compound; symmetry; case; theory; remark; result
bare C54-TiSi2(001); -; C atom (bonded to 2 F, and to 2 Si and 2 Ti of the surface) of intact adsorbed CF2, coverage 0.64 per nm²; r²SCAN ΔSCF on r²SCAN+rVV10 geometries; "not checked against measurements; the thin slab distorts; the surface is metastable, as it has a lower form; at best metastable, as a reacted form is lower"; "XPS chemical shift of C 1s vs. C bonded to 2 F in CF2(g) (adsorbate-free surface work function added) -7.23 eV; C 1s binding-energy shift excluding final-state relaxation, with the pre-adsorption surface work function added (reference: C bonded to 2 F in gas-phase CF2) -1.67 eV; final-state (FS) term of the C 1s CLS (ref. C bound to 2 F in CF2 gas, adsorbate-free surface WF added) -5.56 eV"
Al3Sc; Pm-3m; free-standing 0.94 nm thick (111) film, 4 atomic layers, 300 K, current along [10-1]; PBEsol on rescaled r²SCAN geometries; not checked against measurements; conductivity ratio σ/σ_bulk assuming equal, constant relaxation times 0.372
extra Ti atom in porous OSG (SiCOH) with CH3:Si = 2:3; -; charge state q = 0, lowest-energy site per supercell, averaged over supercells; HSE06 on r²SCAN geometries; "not checked against measurements; the glass is a bond-switching model"; solution energy relative to a free titanium atom -2.36 eV
amorphous HfO2 with 6.7 F per nm²; -; "surface O atom (bonded to O and 3 Hf; 4.7 Å below the adsorbate-free surface's top heavy atom; one of 2 alike) beside reacted F2 (split into 2 × F (on Hf)), coverage 0.84 per nm²"; r²SCAN ΔSCF on r²SCAN+rVV10 geometries; "its lab check passed, but had no case like this; one small patch, and a learned potential made the glass; the surface is metastable, as it has a lower form; other products may be lower"; O 1s BE shift from the substrate line (initial-state part only) 2.35 eV